Calculated properties

## clean (1̄11) face of HfO₂ in the monoclinic phase, N atom (bonded to 2 C and Zr) of intact adsorbed ZrCp(NMe2)3, coverage = 0.76/nm2
PBEsol ΔSCF on r2SCAN+rVV10 geometries results
remark: not checked against measurements
core-level N 1s binding-energy shift (relative to N bonded to 2 C and Zr in gaseous ZrCp(NMe2)3, a mean over 3 such atoms): -0.29 eV

## fully strained Al₀.₂₅Ga₀.₇₅N epilayer on GaN(0001), N atom (bonded to 4 Ga at 1.91 to 1.99 Å; 2.3 Å from the defect's centre; 1.6 Å into the GaN from the interface at the Ga face (0001) of GaN) at interstitial H (charge -1; 2.9 Å into the GaN from the interface at the Ga face (0001) of GaN) in a stack
HSE06 ΔSCF results
remark: atoms' shifts narrowly missed their lab check; one small model of the interface; the alloy is an ordered stand-in
core-level N 1s binding-energy shift (relative to the mean line inside the GaN without the defect): -0.54 eV